* monoclinic Mg2PbZnTe4 [Pm], +1.5% uniaxial strain along [100]: DFT-HSE06 calculated bandgap energy 1.2 eV
* orthorhombic LaLu2TaO7 [Cmcm]: DFT (LDA) calculated bandgap energy 3.4 eV
* rhombohedral Zr2Ti2CN3 [R3m], +2.4% uniaxial strain along [0001], other dimensions held: v2-sregTM calculated bandgap energy 0.0 eV
* orthorhombic ScB3N4 [Amm2]: DD-RSH-CAM calculated bandgap energy 3.9 eV
* trigonal PbZn3SSe3 [P3m1]: M05 calculated bandgap energy 2.3 eV
* orthorhombic LiMgBi [Cmcm]: r²SCAN+rVV10 calculated bandgap energy 0.0 eV [expt.: LiMgBi (antifluorite type, F-43m): band gap = 0.4 eV]
* tetragonal V2NbGa2 [P4/mbm]: HSE12+SOC calculated bandgap energy 0.0 eV
* tetragonal Ag2AuSn [P4/mmm], on the lattice of Cu2AuSn: DFT-PBEsol calculated bandgap energy 0.0 eV
* monoclinic AlGaTeSSe [Pc]: BLYP+D3(BJ) calculated bandgap energy 2.0 eV
* orthorhombic ZrNbCN [Pmma], +1% biaxial strain in the (001) plane: TM calculated bandgap energy 0.0 eV
* n-butane (C4H10), -3.6% biaxial strain in the (001) plane: r²SCAN+D3(BJ) calculated bandgap energy 7.6 eV
* trigonal Sr2TeCl2 [P-3m1]: rev-vdW-DF2 calculated bandgap energy 2.9 eV
* trigonal TiNbNi2Zn2 [P-3m1]: v2-sregTM calculated bandgap energy 0.0 eV
* monoclinic Sn2SeSO10 [C2], at 4.5 GPa: DFT-r2SCAN calculated bandgap energy 3.1 eV
* Na2TlPS4 [I-42m]: DFT-r2SCAN calculated bandgap energy 3.0 eV
* monoclinic In4AlP2Sb3 [C2]: DFT-HSE06 calculated bandgap energy 0.9 eV
* trigonal BaHgCu2P2 [P-3m1]: WC calculated bandgap energy 0.0 eV
* trigonal Fe3Co3Pd4 [P3m1]: vdW-DF2 calculated bandgap energy 0.0 eV
* monoclinic BiTeSe3 [P21/m], at 1 GPa: DFT-HSE06 calculated bandgap energy 0.0 eV
* trigonal BaIrGeO6 [P312], +2% biaxial strain in the (0001) plane, other dimensions held: DFT-r2SCAN calculated bandgap energy 0.0 eV
* LiVPtHg [F-43m], on the lattice of LiVPtZn: optB88-vdW calculated bandgap energy 0.5 eV
* monoclinic Sc2CoAlGe [C2/m]: PBEsol+DMFT calculated bandgap energy 0.0 eV
* monoclinic AgCu2AsSO3 [Cm]: r²SCAN0 calculated bandgap energy 2.1 eV
* TaPt3Se8 [C2/m]: r²SCAN+D3(BJ) calculated bandgap energy 0.0 eV